Calculated properties

1. Ba₂F₈Sn (C2/m, No. 12): r2SCAN formation energy -3.56 eV per atom